First-principles data

formula; case; functional; remark; surface binding energy of the solute relative to a substitutional site in bulk W, negative for binding, for the site inherited from the cleaved boundary [eV]
Ag-doped Σ3 (111)[1-10] symmetric tilt grain boundary in bcc W; solute coverage of one atom per 0.70 nm²; r²SCAN; not checked against measurements; -2.68